Crystal  Symmetry  Case  Theory  BEEF-vdW decomposition energy ΔE_d (compound minus competing-phase mixture) [meV/atom]
dolomite-type SrSn(BO3)2  -  compare: mixture  BEEF-vdW against the same mixture relaxed again  -49
sodium tin sulfide NaSnS2  R-3m, no. 166  compare: mixture  BEEF-vdW against the same mixture relaxed again  71
Sc4GeS2  Cmcm  compare: mixture  BEEF-vdW against the same mixture relaxed again  32
barium scandium oxide Ba3Sc2O6  I4/mmm, no. 139  compare: mixture  BEEF-vdW against the same mixture relaxed again  -21